First-principles data

| compound | symmetry | theory | me* [m0] |
|---|---|---|---|
| monoclinic Cu₂TiSe₃ | #11 | r2SCAN+rVV10 | 0.78 |
| C13H14FNO7S | P21 | r2SCAN+rVV10 | 11.00 |
| pyrite-type NiS₂ | - | r2SCAN | 1.80 |
| monoclinic CsMgGaBr₄ | #11 | r2SCAN+rVV10 | 0.86 |
| monoclinic Ca₂HoTaO₆ | #14 | r2SCAN | 1.10 |
| orthorhombic GaRhS₃ | #62 | r2SCAN | 1.10 |
| rhombohedral CsScTe₂ | #166 | r2SCAN+rVV10 | 0.59 |
| rhombohedral Bi₃O₃(AsO₄) | #160 | r2SCAN | 1.10 |
| Ba3Bi2TeO9 | P-3c1 | r2SCAN | 0.57 |
| tetragonal Sr₃FeSbO₇ | #107 | r2SCAN+U | 0.65 |
| triclinic Na₂AgCeBr₈ | #2 | r2SCAN+rVV10 | 24.00 |
| tetragonal Rb₂KZn₂F₇ | #139 | r2SCAN | 0.49 |
| monoclinic Rb₅GdCr₄O₁₆ | #10 | r2SCAN | 6.60 |
| monoclinic AcHCl₂ | #11 | r2SCAN | 1.80 |
| monoclinic Ag₂B₂SeS₃ | #5 | r2SCAN | 0.39 |
| tetragonal BaLa₂ZnO₅ | #140 | r2SCAN | 0.95 |
| inverse weberite MnFeF₅·2H₂O | - | r2SCAN+U | 5.80 |
| monoclinic Na₂SmAcTe₄ | #10 | r2SCAN+rVV10 | 0.50 |
| Li2ZnGeS4 | Pna21 | r2SCAN | 1.10 |
| trigonal MgCdS₂ | #156 | r2SCAN | 0.21 |
| monoclinic AgAuS₂ | #14 | r2SCAN | 0.48 |
| triclinic Rb₂MnGeI₆ | #1 | r2SCAN+U+rVV10 | 0.76 |
| C6H12N5NaO5 | P-1 | r2SCAN+rVV10 | 9.90 |
| monoclinic Rb₂CePmS₄ | #10 | r2SCAN+rVV10 | 0.76 |